DFT results

* AlGa₂NAs₂ in Imm2: PBEsol (remark: doubtful) Debye temperature (elastic) 392.8 K
* B₃PAsSb in P3m1: LDA Debye temperature (elastic) 649.5 K